DFT results

PBE0-D3(BJ)//ωB97X-D3(BJ) gives the gas-phase ion-pair formation e⁻ + YH(NHMe)2 → YH(NHMe)⁻ + NHMe⁺ (rearranged) + e⁻ (remark: not checked against measurements) a reaction threshold energy from thermochemistry at 0 K of 9.16 eV.
transition-state theory with Eckart tunneling on ωB97M-V//ωB97X-D3(BJ) predicts that the gas-phase conversion of SiH(CH₃)₃ to SiHCl(CH₃)₂ via protonolysis by HCl with release of CH₄ (remark: this method missed its lab check on rates) has a log10 P_rxn (per collision, T = 100 °C, high-pressure limit) of -24.6, a log10 P_rxn (per collision, T = 200 °C, high-pressure limit) of -20.2, a log10 P_rxn (per collision, T = 300 °C, high-pressure limit) of -17.3 and a log10 P_rxn (per collision, T = 400 °C, high-pressure limit) of -15.3.